First-principles data

## rhombohedral Cd4 Cu1 O5 (R3m, No. 160), P = 8 GPa
GGA-PBEsol results
magnetization M: 0.1 μB/atom

## orthorhombic Br2 Li1 O4 Sb3 (Amm2, No. 38), -2% biaxial strain parallel to (100)
r2SCAN+D4+SOC results
hole conductivity effective mass (directional harmonic mean): 0.726 mₑ
energy difference ΔE with respect to the unstrained lattice: 6.487 meV per atom
average in-plane stress (σxx + σyy)/2 (tensile > 0): -3.147 GPa

## cubic CaSiO3 perovskite, -0.75% biaxial strain parallel to (001)
WC results
hole conductivity effective mass (directional harmonic mean): 0.866 mₑ
energy difference ΔE with respect to the unstrained lattice: 1.366 meV per atom
average in-plane stress (σxx + σyy)/2 (tensile > 0): -3.121 GPa

## tetragonal Au1 Mn2 Ru1 Sb2 (P-4m2, No. 115), uniaxial strain ε = +3% along [110]
HSE06 hybrid DFT results
calculated energy band gap: 0.0 eV

## tetragonal Al1 Co2 Ti1 (P4/mmm, No. 123)
GGA-PBEsol results
volume: 12 Å3/atom

## monoclinic Pd5 Ru1 (C2/m, No. 12), uniaxial strain ε = +0.8% along [100]
GGA-PBEsol results
volume: 14 Å3/atom

## V2FeCu5 (P-4m2)
PBEsol+SOC results
magnetization M: 0.1 μB/atom

## FePt5 (P4/mmm)
r2SCAN meta-GGA results
bulk modulus: 249 GPa